Simulation summary

DFT (LDA) gives MnCrB7C (Pm) an electronic density of states near the Fermi level (within about 0.2 eV) of 0.321 states/eV per atom, an electron spin polarization in an energy window around EF of 6.72 % and a max. atomic spin moment ms of 0.389 μ_B.

vdW-DF-cx predicts that cubic Co1 Ti1 (Pm-3m, #221) has an electronic density of states near the Fermi level (within about 0.2 eV) of 1.349 states/eV per atom, a Fermi-surface average of vF of 3.155 10⁵ m/s, an electron spin polarization in an energy window around EF of -2.75 % and a max. atomic spin moment ms of 0.164 μ_B.

DFT-PBEsol gives tetragonal ordered CdS₀.₅Se₀.₅ (P4/nmm, #129) (remark: doubtful) an electronic density of states near the Fermi level (within about 0.2 eV) of 0.108 states/eV per atom.

DFT-r2SCAN predicts that orthorhombic ordered NiGe₀.₅Si₀.₅ (Pmn2₁, #31) has an electronic density of states near the Fermi level (within about 0.2 eV) of 0.297 states/eV per atom.

DFT (LDA) gives ZrNbNi2Si4 (Pmmm) an electronic density of states near the Fermi level (within about 0.2 eV) of 0.881 states/eV per atom.

DFT-PBEsol predicts that monoclinic Ge2 Ir1 Ni3 Si2 (Pm, #6) ((001)-plane biaxial strain: +1%) has an electronic density of states near the Fermi level (within about 0.2 eV) of 0.293 states/eV per atom, a strain energy of 2.098 meV per atom and a mean in-plane stress (negative in compression) of 2.700 GPa.

DFT-r2SCAN predicts that tetragonal Au2 Ti1 (I4/mmm, #139) has an electronic density of states near the Fermi level (within about 0.2 eV) of 0.458 states/eV per atom, a Fermi-surface average of vF of 3.274 10⁵ m/s, an electron spin polarization in an energy window around EF of 44.26 % and a max. atomic spin moment ms of 0.438 μ_B.

DFT-PBEsol gives rocksalt ZrN (-1% [110] uniaxial strain) an electronic density of states near the Fermi level (within about 0.2 eV) of 0.322 states/eV per atom, a Fermi-surface average of vF of 10.36 10⁵ m/s, a strain energy of 1.254 meV per atom and a tension-positive uniaxial stress of -3.375 GPa.

DFT-PBE predicts that CaCd2S3 (Cmmm) has an electronic density of states near the Fermi level (within about 0.2 eV) of 0.169 states/eV per atom.

LAK gives tetragonal Fe1 Ni2 (I4/mmm, #139) an electronic density of states near the Fermi level (within about 0.2 eV) of 0.628 states/eV per atom, a Fermi-surface average of vF of 4.702 10⁵ m/s, an electron spin polarization in an energy window around EF of -57.55 % and a max. atomic spin moment ms of 3.037 μ_B.

DFT-PBEsol predicts that tetragonal N2 Nb1 V1 (P4/mmm, #123) has an electronic density of states near the Fermi level (within about 0.2 eV) of 0.751 states/eV per atom, a Fermi-surface average of vF of 4.553 10⁵ m/s, an electron spin polarization in an energy window around EF of 22.08 % and a max. atomic spin moment ms of 0.705 μ_B.

PBEsol+SOC gives Zn3CTe (Pmmm) an electronic density of states near the Fermi level (within about 0.2 eV) of 0.210 states/eV per atom.

DFT-PBEsol predicts that monoclinic Al8 Cs1 Y1 (C2/m, #12) has an electronic density of states near the Fermi level (within about 0.2 eV) of 0.256 states/eV per atom.

DFT-PBE predicts that orthorhombic H8 Nb1 Sb1 (Cmmm, #65) has an electronic density of states near the Fermi level (within about 0.2 eV) of 0.290 states/eV per atom.

DFT (LDA) predicts that trigonal C2 Ge1 Sn1 Ta2 (P3m1, #156) has an electronic density of states near the Fermi level (within about 0.2 eV) of 0.548 states/eV per atom.

AM05 gives MgSiP2 (P3m1) (on the lattice of MgSiAs2) an electronic density of states near the Fermi level (within about 0.2 eV) of 0.166 states/eV per atom and a Fermi-surface average of vF of 1.924 10⁵ m/s.